Sr2V2O7 (C2/m); r2SCAN; density: 3.573 g/cm^3; mean nearest-neighbour (NN) spacing: 1.843 Å; lattice constant a: 7.606 Å; lattice constant b: 9.710 Å; cell length c: 4.994 Å; conventional-cell β: 101.3 °